Computed values

formula	symmetry	theory	remark	energy of mixing from Zr3GaN and V3GaN in the Cmcm structure [meV/atom]
ZrV2GaN	Cmcm	DFT-LDA	doubtful: it includes the strain energy of another functional's geometry	90.41